Calculated properties

Ta2VS6 (Cm, No. 8) / r²SCAN+rVV10 / hole density-of-states effective mass: 7.6 m_e / effective density of states in the valence band at 300 K: 5.3e+20 per cm³ / splitting between the top valence band and the next same-spin band: 0.00 eV
PtTiS4 (C2/m, No. 12) / r²SCAN+rVV10 / hole density-of-states effective mass: 2.0 m_e / effective density of states in the valence band at 300 K: 6.9e+19 per cm³ / splitting of the top two valence bands: 0.17 eV
C6H4CuN5 (P-1, No. 2) / r²SCAN+rVV10 / hole density-of-states effective mass: 10 m_e / effective density of states in the valence band at 300 K: 8.5e+20 per cm³ / splitting of the top two valence bands: 0.03 eV
CrTe2I (C2/m) / r²SCAN+rVV10 / hole density-of-states effective mass: 0.45 m_e / effective density of states in the valence band at 300 K: 7.5e+18 per cm³ / splitting between the top valence band and the next same-spin band: 0.25 eV
TlMo2O2Cl7 (Pmmn, No. 59) / r²SCAN+U+rVV10 / hole density-of-states effective mass: 7.5 m_e / effective density of states in the valence band at 300 K: 5.2e+20 per cm³ / splitting between the top valence band and the next same-spin band: 0.11 eV
IrSbBr6 (C2, No. 5) / r²SCAN+rVV10 / hole density-of-states effective mass: 1.9 m_e / effective density of states in the valence band at 300 K: 6.3e+19 per cm³ / splitting of the top two valence bands: 0.72 eV
Mg3In2Cl8 (C2/m, No. 12) / r²SCAN+rVV10 / hole density-of-states effective mass: 2.4 m_e / effective density of states in the valence band at 300 K: 9.2e+19 per cm³ / splitting of the top two valence bands: 0.14 eV
YHBr3 (P2/c, No. 13) / r²SCAN+rVV10 / hole density-of-states effective mass: 3.2 m_e / effective density of states in the valence band at 300 K: 1.4e+20 per cm³ / splitting of the top two valence bands: 0.00 eV
PdTeO3 (C2/m, No. 12) / r²SCAN+rVV10 / hole density-of-states effective mass: 2.6 m_e / effective density of states in the valence band at 300 K: 1e+20 per cm³ / splitting of the top two valence bands: 0.69 eV